Calculated properties

| compound | space group | system | functional | remark | ΔE relative to the I4/mmm configuration [meV/atom] |
|---|---|---|---|---|---|
| Y4Sb3Bi | P2/c | - | HSE06 | doubtful: it includes the strain energy of another functional's geometry | -1.133 |
| Li3UO4 | Pmmm | - | PBEsol+U | doubtful: it includes the strain energy of another functional's geometry | 176.3 |
| Nb6MoRu | Cmmm | - | vdW-DF-cx | doubtful: it includes the strain energy of another functional's geometry | 0.106 |
| Ba4SbTe2I | Cmme | - | HSE06 | - | 15.37 |
| Sn2CdS3 | Cmmm | Cmmm order | HSE06 | doubtful: it includes the strain energy of another functional's geometry | 22.81 |
| CoNiAu2Sn8 | Cmmm | - | MACE-MPA-0 (machine-learned potential) | - | 0.930 |
| Pt2Ag | Cmmm | - | RPA@r2SCAN | - | 9.091 |
| Ti2NbMo5 | P42/mmc | - | optB88-vdW | doubtful: it includes the strain energy of another functional's geometry | -1.096 |
| Ti2Ag | Cmmm | - | EAM (force field) | - | 13.14 |
| Sc4BiSe3 | Pmmm | - | HSEsol | doubtful: it includes the strain energy of another functional's geometry | -12.50 |
| VAl2Fe | I-4m2 | - | r2SCAN | doubtful: it includes the strain energy of another functional's geometry | 35.47 |
| Yb4SiSe3 | P2/c | - | PBEsol | - | 2.016 |